Calculated properties

When ZnHf2C (space group R3m, no. 160) is calculated with r2SCAN, the width of the hyperbolic region is 0.00 eV and the mean imaginary part of the interband dielectric function from 800 to 2500 nm is 32. We ran r2SCAN on Cu2Mg2CaGe2 (space group R-3m, no. 166) and found that its width of the hyperbolic region is 0.12 eV and its mean imaginary part of the interband dielectric function from 800 to 2500 nm is 4.2. When Al2Zn7 (space group P-31m, no. 162) is calculated with r2SCAN, the width of the hyperbolic region is 0.00 eV and the mean imaginary part of the interband dielectric function from 800 to 2500 nm is 73. When InCaSb (space group I4/mmm, no. 139) is calculated with r²SCAN+rVV10, the width of the hyperbolic region is 0.00 eV and the mean imaginary part of the interband dielectric function from 800 to 2500 nm is 28. When GaPtNiMg (space group I-4m2, no. 119) is calculated with r2SCAN, the width of the hyperbolic region is 0.00 eV and the mean imaginary part of the interband dielectric function from 800 to 2500 nm is 25. We ran r2SCAN on Zn4Pd2Sr (space group P4_2/mnm, no. 136) and found that its width of the hyperbolic region is 0.00 eV and its mean imaginary part of the interband dielectric function from 800 to 2500 nm is 22. We ran r2SCAN on Al3Cu2PdZrSc2 (space group Amm2, no. 38) and found that its width of the hyperbolic region is 0.00 eV and its mean imaginary part of the interband dielectric function from 800 to 2500 nm is 34. When CuNi2Ca (space group R-3m, no. 166) is calculated with r2SCAN, the width of the hyperbolic region is 0.00 eV and the mean imaginary part of the interband dielectric function from 800 to 2500 nm is 43. When TaIrAu (space group Imm2) is calculated with r2SCAN, the width of the hyperbolic region is 0.18 eV and the mean imaginary part of the interband dielectric function from 800 to 2500 nm is 18. When SnPd2Te3 (space group P-3m1, no. 164) is calculated with r²SCAN+rVV10, the width of the hyperbolic region is 0.00 eV and the mean imaginary part of the interband dielectric function from 800 to 2500 nm is 50. We ran r2SCAN on HfTiGe (space group P-62m) and found that its width of the hyperbolic region is 0.00 eV and its mean imaginary part of the interband dielectric function from 800 to 2500 nm is 33. When Ir3RuY4 (space group I4/mmm, no. 139) is calculated with r2SCAN, the width of the hyperbolic region is 0.00 eV and the mean imaginary part of the interband dielectric function from 800 to 2500 nm is 44. We ran r2SCAN on In5Y2Ge (space group Pmmm, no. 47) and found that its width of the hyperbolic region is 0.00 eV and its mean imaginary part of the interband dielectric function from 800 to 2500 nm is 51. We ran r2SCAN on Pt5IrMg6 (space group Cmmm, no. 65) and found that its width of the hyperbolic region is 0.00 eV and its mean imaginary part of the interband dielectric function from 800 to 2500 nm is 28. When SrCu6Sb4 (space group P-6) is calculated with r2SCAN, the width of the hyperbolic region is 0.00 eV and the mean imaginary part of the interband dielectric function from 800 to 2500 nm is 52. We ran r2SCAN on Ta3TiMg4N8 (space group R-3m, no. 166) and found that its width of the hyperbolic region is 0.71 eV and its mean imaginary part of the interband dielectric function from 800 to 2500 nm is 0.67. We ran r2SCAN on IrNb4Ta5 (space group P4/mmm, no. 123) and found that its width of the hyperbolic region is 0.00 eV and its mean imaginary part of the interband dielectric function from 800 to 2500 nm is 47. We ran r2SCAN on PtCu4Ga (space group P-3m1) and found that its width of the hyperbolic region is 0.00 eV and its mean imaginary part of the interband dielectric function from 800 to 2500 nm is 27. When hcp Mg is calculated with r2SCAN, the width of the hyperbolic region is 0.00 eV and the mean imaginary part of the interband dielectric function from 800 to 2500 nm is 72. When Al3Zn6Ag (space group P-3m1, no. 164) is calculated with r2SCAN, the width of the hyperbolic region is 0.00 eV and the mean imaginary part of the interband dielectric function from 800 to 2500 nm is 75. When AlZn2Pt4Y (space group R-3m, no. 166) is calculated with r2SCAN, the width of the hyperbolic region is 0.00 eV and the mean imaginary part of the interband dielectric function from 800 to 2500 nm is 41. When SrYPt2P2 (space group P-3m1) is calculated with r2SCAN, the width of the hyperbolic region is 0.42 eV and the mean imaginary part of the interband dielectric function from 800 to 2500 nm is 22. We ran r2SCAN on GaNi2Sc2 (space group Immm, no. 71) and found that its width of the hyperbolic region is 0.00 eV and its mean imaginary part of the interband dielectric function from 800 to 2500 nm is 29. We ran r2SCAN on Zr2NbCu (space group P4/mmm) and found that its width of the hyperbolic region is 0.00 eV and its mean imaginary part of the interband dielectric function from 800 to 2500 nm is 46.